Simulation summary

* CeAl2 in Fd-3m: AM05 spin moment per Ce atom 0.63 μ_B [measured: ordered moment 0.8 μB (for Ce, approximate amplitude of sinusoidally modulated moment (spin density wave))]